Calculations on the Mn_Ga-V_Ga complex in GaN (charge -3, spin 2, about Cs symmetry, nucleus: Ga with 4 N at 1.85 to 1.99 Å, 3.11 Å from the atom with the most spin, mean of 2 alike) with DD-PBE0 on HSE06 geometries (remark: may be spin-contaminated; the isotropic part lacks core polarization) yield an isotropic hyperfine parameter a(⁶⁹Ga) of 11.6 MHz and a ⁶⁹Ga anisotropic hyperfine parameter b (A∥ = a + 2b) of 0.80 MHz.